LaB2C2 (P4/mbm) by PBEsol, quasi-harmonic to first order → c-axis coefficient of thermal expansion α_c at 300 K calculated with PBEsol 13.5 ppm/°C